DFT results

r2SCAN run on amorphous InGaZnO4 (a-InGaZnO4), O atom (bonded to 2 In and 1 Zn; 1.61 Å from the defect) at interstitial H (charge -1; as a hydroxyl; nearest metals Ga at 2.6 Å, Zn at 2.6 Å, Zn at 2.8 Å, In at 2.9 Å and In at 3.1 Å) (remark: such values missed their lab check; a learned potential made the glass; metals trap two of the electrons, and in HSE06 such forms are almost never as stable as charge +1) finished: ¹⁷O C_Q = 3.04 MHz, asymmetry parameter η of the electric field gradient tensor = 0.76
r2SCAN run on tetragonal (P42/nmc) Hf0.5Zr0.5O2 doped with 6.25 at.% Si (cation basis), film constrained in plane to the (111) net of the polar phase, biaxially strained by -1%, own lowest-energy orientation, alloy modeled by one Hf15Zr15Si2O64 SQS (remark: not checked against measurements; the tetragonal cell is distorted, and is tetragonal only on average) finished: shortest lattice parameter of the pseudocubic cell = 5.070 Å, intermediate-length cell edge in the pseudocubic setting = 5.096 Å, longest cell edge in the pseudocubic setting = 5.236 Å